First-principles data

| compound | symmetry | case | method | remark | result |
|---|---|---|---|---|---|
| bare Ru(0001) | - | reaction [I]* + Hf(NMe2)4 → NMe2* + [I]Hf(NMe2)3* (Hf(NMe2)4 = tetrakis(dimethylamido)hafnium) at a full inhibitor layer of iodoethane (bound by EtI → C2H4* + I* + ½ H2; 2.5 per nm²), less one molecule per cell,, 1.57 nm² cell, gas at 10 Pa | transition-state theory on optB88-vdW//r²SCAN+rVV10 | not checked against measurements; with estimated vibrations | lg(k/s⁻¹) for the reaction starting from the adsorbed state, 250 °C 6.2 |
| wurtzite GaN with In on 41.7% of the cation sites | - | stress-free, one quasi-random Ga28In20N48 cell, lowest unconstrained path found for polarization reversal in 48 formula units | PBEsol | not checked against measurements | ferroelectric switching barrier 101.8 meV per formula unit |
| amorphous HfO2 | - | reaction Hf-O + CH3OH → Hf-OCH3 + H-O of one molecule with one Hf-O bond, at one 1.92 Å bond picked for a low transition state, with the attacked Hf bonded to 7 O, and the leaving O to 2 Hf at an angle of 113° to the bond | r²SCAN+rVV10 | this method missed its lab check on reaction energies; a learned potential made the glass; other bonds change too; the search is unsure in glasses with a metal; the molecule falls apart with no barrier; the attacked bond doesn't fully break | ΔE$_{rxn}$ (vs. free molecule + empty glass, negative = favourable) -0.39 eV |
| Zn substitution for Cu at the (101)[010] symmetric tilt GB in CuAl$_2$ (θ phase) | - | areal solute density 1/0.92 nm⁻² | r2SCAN | not checked against measurements; a lower structure of the clean boundary exists | solute-induced change in the work of separation per solute atom in the Rice-Wang model, lowest-energy site on either fracture surface (negative = embrittling) -0.49 eV; change in ideal work of separation per area, solute in its most stable free-surface site on either side -0.09 J m⁻²; surface segregation energy from a substitutional site in bulk CuAl$_2$, solute at its most stable site on either fracture surface (negative if bound) -0.51 eV |
| polar o-Hf$_{0.5}$Zr$_{0.5}$O$_2$ with 6.25% of the cations replaced by Mg and 3.12% of the O sites left vacant as compensation | - | (001) layer biaxially strained by +2%, one Hf$_{15}$Zr$_{15}$Mg$_2$O$_{62}$ quasirandom cell, no configurational averaging | r²SCAN+rVV10 | - | cell volume normalized per cation site 34.39 Å³; mean polar off-site displacement of the anion sublattice from fluorite 0.229 angstrom; in-plane film stress, averaged over the two in-plane directions (tensile > 0) 7.9 GPa |
| an isolated pair of neutral He and Be atoms | - | lowest electronic state found, classical scattering by the repulsive part of the potential, by centre-of-mass energy | scalar-relativistic PBE0 | not checked against measurements | diffusion cross section at 100 eV 0.544 Å²; diffusion cross section at 300 eV 0.187 Å²; diffusion cross section at 1000 eV 0.0422 Å² |
| amorphous organosilicate dielectric (SiCOH) containing one -CH3 group per silicon atom (simulated as Si$_{22}$C$_{22}$O$_{33}$H$_{66}$) | - | reaction Si-CH3 + NH3 → Si-NH2 + CH4 of one molecule with one Si-CH3 bond, scissile bond of 1.84 Å chosen to give a low-energy transition structure, attacked Si center bearing 3 O and 1 C, departing C bearing 3 H and 1 Si, angled 111°, 111° and 112° from that bond | transition-state theory on r²SCAN+rVV10 | not checked against measurements; the glass is a bond-switching model; may be several orders of magnitude too high; no tunnelling or back reaction | log10(k/s⁻¹) at 25 °C, with the molecule already next to the bond -19.7; log10 per-bond rate (s⁻¹, equilibrated with 1 bar of gas, 25 °C) -21.8 |
| atomic N adsorbed on α-cristobalite SiO2(101) with 4.9 single silanols per nm² | - | surface concentration 0.61E14 cm-2 | r²SCAN+rVV10 | this method missed its lab check; at best metastable, as a reacted form is lower in r2SCAN+rVV10; a bond of the surface opens | binding energy to the surface (negative if bound) -0.27 eV; binding energy relative to ½ N$_2$ (negative = more stable than ½ N$_2$) 4.52 eV |
| a-InZnO (In:Zn = 5:1) | - | In atom (neighbours O at 2.03, 2.15, 2.16, 2.31 and 2.36 Å; H at 1.82 Å; nearest metal Zn at 2.98 Å; 1.82 Å from the defect) at interstitial H (charge -1; as H on metal; nearest metals In at 1.8 Å, In at 2.6 Å, In at 2.7 Å, In at 3.0 Å and In at 3.1 Å) | r2SCAN | not checked against measurements; a learned potential made the glass; usually not the lowest form at this charge; without the cell's charged background, about 0.2 eV higher per unit of positive charge; with the core hole its sign may differ | initial-state chemical shift of the In 1s binding energy from its mean in the defect-free film -0.47 eV; initial-state ΔBE(In 1s) vs. the same atom without the defect -0.50 eV |
| GeSi3 | P-4m2 | Gd on Si's site, an ordered alloy, on the 2g site with 2 Si + 2 Ge neighbours at a mean 2.38 Å | HSE06 | - | shortest Gd–Ge bond length, q = +1 2.71 angstrom; Gd off-site displacement, q = +1 0.96 angstrom; shortest Gd–Ge bond length, q = 0 2.71 angstrom; Gd off-site displacement, q = 0 0.86 angstrom; shortest Gd–Si bond length, q = -1 2.80 angstrom; Gd off-site displacement, q = -1 0.97 angstrom |
| stack of La-doped HfO2/SiO2 on Si(001) | - | interface 3, the second interface of SiO2 with HfO2 | TASK | one small model of the interface; the same calculation in HSE06 missed its lab check | valence band offset, VBM of amorphous SiO$_2$ minus VBM of amorphous HfO$_2$ -0.98 eV; conduction band offset (CBO) of amorphous HfO$_2$ relative to amorphous SiO$_2$, positive if the HfO$_2$ CBM is higher -2.20 eV |
| BOC(CF$_3$)(CHC(CF$_3$)(O)) on Ir(111) | - | - | r²SCAN+rVV10//rev-vdW-DF2 | the same calculation in rev-vdW-DF2 missed its lab check | formation energy with respect to gaseous BH$_3$, H$_2$O, CH$_4$, HF and H$_2$ 6.29 eV |
| fluorine-doped TiO$_2$ anatase (4 F in place of oxygen and 1 vacant titanium site in 16 formula units) | - | lowest-energy config. found, stress σ = 0, s.g. C2 | r²SCAN+rVV10 | not checked against measurements | average Ti–ligand bond length 1.937 angstrom; effective coordination number (ECoN) of Ti 5.9 |
| one Ni atom on free-standing monolayer 1H-MoS2 with a 21.8° tilt boundary of pentagons and heptagons, with Mo-Mo bonds | - | - | HSE06+rVV10 on r²SCAN+rVV10 geometries | not checked against measurements; assumes that the spin changes freely; leaving the opening costs more | out-of-plane migration barrier through the layer from the landing site 0.81 eV |
| α-Al$_2$O$_3$ | R$\bar{3}$c | Si diffusing interstitially, path: the lowest for long-range travel, charge +4 | PBEsol | depends on the cell's size; a rival form or path lies close; not checked against measurements | lowest principal component of the activation elastic dipole tensor, transition state minus the orientation average of the ground state (positive if the crystal expands) 0.9 eV; intermediate principal component of the activation elastic dipole, saddle point minus orientation-averaged ground state (positive if it expands the crystal) 8.6 eV; ΔP$_{max}$, largest principal elastic dipole of the transition state after subtracting the orientation-averaged ground-state dipole (positive for dilatation of the crystal) 16.2 eV |
| amorphous InGaZnO4 | - | Ga atom (bonded to 4 O; 2.62 Å from the defect) at interstitial H (charge -1; as a hydroxyl; nearest metals Ga at 2.3 Å, In at 2.4 Å, Ga at 2.4 Å, Ga at 2.6 Å and In at 3.0 Å) | r2SCAN | not checked against measurements; a learned potential made the glass; metals trap two of the electrons, and in HSE06 such forms are almost never as stable as charge +1; includes a lasting rearrangement of the glass; without the cell's charged background, about 0.2 eV higher per unit of positive charge; with the core hole its sign may differ | initial-state chemical shift of the Ga 1s binding energy from its mean in the defect-free film 0.14 eV; initial-state ΔBE(Ga 1s) vs. the same atom without the defect -0.10 eV |
| hexagonal GaN | - | W incorporated on the Ga sublattice, charge state +3, free-carrier scattering neglected, defect concentration 1 × 10²⁰ cm⁻³, directionally averaged | r²SCAN + T-matrix and Boltzmann transport | this method missed its lab check on dopants that give free carriers; the defect's scattering is probably a little low | lattice thermal conductivity κ$_L$ at room temperature for a boundary mean free path of 20 nm 13.7 W m-1 K-1; lattice thermal conductivity κ$_L$ at room temperature for a boundary mean free path of 100 nm 25.7 W m-1 K-1; lattice thermal conductivity κ$_L$ at room temperature for a boundary mean free path of 1000 nm 45.9 W m-1 K-1 |
| initially bare NiSi(010), in the setting Pnma, whose b is the shortest axis, after adsorbing 3.5 I per nm² | - | 1.13 nm² cell | r²SCAN+rVV10 | a rebuilt layer, which a real surface needn't reach; from a provisional projection; the starting surface has a lower form | mean I-Ni ICOHP (added I bonded to 1 Ni and 1 Si) -1.03 eV; mean I-Ni bond order ICOBI (added I bonded to 1 Ni and 1 Si) 0.19; mean I-Si ICOHP (added I bonded to 1 Ni and 1 Si) -3.56 eV; mean I-Si bond order ICOBI (added I bonded to 1 Ni and 1 Si) 0.64 |
| fluorinated monoclinic ZrO2(-111), with 18.0 F per nm² | - | reaction Zr* + F* + HNMe2(g) → Zr(NMe2)* + HF(g) at a top Zr atom (originally bonded to already come out onto the surface, 6.4 Å from its site, and has 6 F), in a rebuilt form of the surface, 1.33 nm² cell | RPBE//r²SCAN+rVV10 | not checked against measurements; includes a rearrangement of the surface; the surface has many rebuilt forms, and lower ones may exist; the surface is metastable, as it has a lower form | reaction energy ΔE for taking up the ligand 1.72 eV |
| wurtzite ZnO | - | Cu–H complex ($\mathrm{Cu_{Zn}}$–$\mathrm{H_{i}}$), q = 0 | r2SCAN | such values missed their lab check | O 1s E$_B$(defective) − E$_B$(pristine) in the initial-state picture for an atom 1.9 Å from the defect centre 1.17 eV; initial-state O 1s BE shift vs. pristine bulk (one atom at 2.2 Å from the defect center, lower-valued of 2 distinct environments there) -0.44 eV; O 1s BE(defective) − BE(pristine), initial state only, 2-atom mean for the higher-valued of 2 kinds of site at 2.2 Å from the defect centre 0.03 eV; O 1s E$_B$(defective) − E$_B$(pristine) in the initial-state picture for an atom 3.0 Å from the defect centre 0.11 eV; O 1s E$_B$(defective) − E$_B$(pristine) in the initial-state picture for an atom 3.7 Å from the defect centre 0.11 eV; O 1s E$_B$(defective) − E$_B$(pristine) in the initial-state picture for an atom 4.0 Å from the defect centre 0.03 eV |
| the gas-phase dissociative ionization e⁻ + TiCl2(OtBu) → TiCl(OtBu) + Cl⁺ + 2 e⁻ | - | - | ωB97M-V//ωB97X-D3(BJ) | not checked against measurements | reaction threshold energy from thermochemistry at 0 K 17.70 eV |
| F-atom loss on electron ionization of gaseous TaF$_4$Cl (products: TaF$_3$Cl⁺ + F + 2 e⁻) | - | - | PBE0-D3(BJ)//ωB97X-D3(BJ) | not checked against measurements | reaction threshold energy from thermochemistry at 0 K 13.24 eV |
| clean Pt(111) surface | - | reaction HfCl4 → HfCl3* + Cl* at a full inhibitor layer of aniline (bound by aniline → aniline*; 1.8 per nm²), 10 Pa gas pressure, 1.67 nm² cell | transition-state theory on optB88-vdW//r²SCAN+rVV10 | not checked against measurements; from a constrained structure, not a true saddle; the top may be a constrained point on the way into the layer; with estimated vibrations | Arrhenius activation energy of the reaction from the adsorbed state at 250 °C 0.47 eV; lg(k/s⁻¹) for the reaction starting from the adsorbed state, 250 °C 9.0; common logarithm of the rate coefficient for the reverse process (per second) at 250 °C 4.2; log₁₀ of the forward reaction rate per surface site (s⁻¹) at 250 °C, back reaction ignored 4.1 |
| the gas-phase ion-pair formation e⁻ + Rh(MeCp)(CO)2 → Rh(MeCp)(CO)⁻ + CO⁺ + e⁻ | - | - | B2GP-PLYP-D3(BJ)//ωB97X-D3(BJ) | not checked against measurements | reaction threshold energy from thermochemistry at 0 K 14.97 eV |